Calculated properties

Formula	Space group	System	Theory	Remark	Result	measured
TaHf₃CN₃	Pm3̄m, #221	-	SOGGA	-	calculated band gap E_g 0.00 eV	-
InAl3P2As2	P-4m2	+1% uniaxial strain along [110]	r²SCAN	-	lattice parameter along the a axis 4.025 Å; unit-cell edge length c 11.33 Å; crystal density 3.688 g/cm^3; average distance from each atom to its closest neighbor 2.439 Å; shortest Al–neighbor distance in the first coordination shell 2.403 Å; longest center-to-vertex distance in the Al coordination polyhedron 2.445 Å	-
ZnMgTe₂	I4̄2d, #122	biaxially strained by -0.5% in the (110) plane	HSE	-	lattice parameter along the a axis 6.321 Å; unit-cell edge length c 12.48 Å; crystal density 4.594 g/cm^3; average distance from each atom to its closest neighbor 2.694 Å; shortest Zn–neighbor distance in the first coordination shell 2.663 Å; longest center-to-vertex distance in the Zn coordination polyhedron 2.668 Å	-
rhombohedral indium(II) selenide	-	uniaxial strain ∥ [11̄00]: -3%, transverse dimensions constant	r2SCAN+D3(BJ)	-	strain energy E_s 6.110 meV per atom; uniaxial stress (tension positive) -2.248 GPa	-
SnHgAg₂S₂TeSe	Cm, #8	-	GGA-PBEsol	-	transverse acoustic velocity v_T in polycrystalline form 1.470 km s⁻¹; Debye characteristic temperature from elastic data 165.2 K	-
Li₂KF₃	I4/mmm, #139	-	GGA-PBEsol	doubtful	hole conductivity effective mass (directional harmonic mean) 2.061 m_0	-
AsP₇S₁₂	P1, #1	-	r2SCAN+D3(BJ)	-	crystal density 2.475 g/cm^3; average distance from each atom to its closest neighbor 2.132 Å; lattice parameter along the a axis 4.365 Å; unit cell dimension b 9.590 Å; unit-cell edge length c 10.84 Å; mean bond length at the As site for 3-fold coordination 2.279 Å	-
Al₂In₂P₃As	R3m, #160	(0001)-plane biaxial strain: +3%, cell clamped out of plane	HSE	-	calculated band gap E_g 1.41 eV	-
c-trizirconium tetranitride	I4̄3d, #220	-	Hartree-Fock	-	lowest q = 0 optical phonon frequency ν_opt (minus sign if imaginary) 97.61 cm-1	-
Ga₂Fr₂P₂O	C2/m, #12	-	HSE	-	lowest q = 0 optical phonon frequency ν_opt (minus sign if imaginary) 36.48 cm-1	-
BiPO4	Cmcm	at 8 GPa	HSE	-	calculated band gap E_g 5.17 eV	BiPO4 (phase not stated) at ambient pressure: optical gap 4.2 eV (Tauc-type extrapolation, hydrothermal powder, UV-Vis diffuse reflectance)
CuGdOSe	P4/nmm, #129	-	AM05+U	-	calculated band gap E_g 1.90 eV	-